HSE12s predicts that AgCdInSe₃ (010) in Cm, No. 8 (8.5 Å thick layer) has an ionization potential of 6.2 eV.
hybrid DFT (HSE06) gives the (100) facet of LuScO₃ (lutetium scandate) in Pnma, No. 62 (8.4 Å thick layer) an ionization potential of 6.7 eV.
DFT (r2SCAN) gives rock-salt lead polonide (001) (16.4 Å thick layer) an ionization potential of 4.6 eV.
EV93 gives MgCd₄S₅ (11-20) in R3m, No. 160 (8.2 Å thick layer) an ionization potential of 5.8 eV.